## amorphous indium gallium oxide with an atomic In:Ga ratio of 1:2, O atom (bonded to 1 In and 2 Ga at 1.87 to 2.15 Å), sample 5, generated by quenching, no defect introduced
HSE06 on r²SCAN geometries results
remark: such values missed their lab check; a learned potential made the glass
quadrupole coupling C_Q of ¹⁷O: 5.66 MHz

## amorphous oxide with a metal composition of In:Ga:Zn = 3:1:2, O atom (bonded to 2 In and 1 Ga; 2.68 Å from the defect) at an O vacancy with one H 2.0 Å away (charge -1; as H on metal; the missing O was bonded to 3 In; the metals nearest to the vacant site are In at 1.7 Å, In at 1.7 Å, In at 2.2 Å, Ga at 3.6 Å and Ga at 3.6 Å)
HSE06 on r²SCAN geometries results
remark: such values missed their lab check; a learned potential made the glass; metals trap two of the electrons, and in HSE06 such forms are almost never as stable as charge +1
quadrupole coupling C_Q of ¹⁷O: 4.61 MHz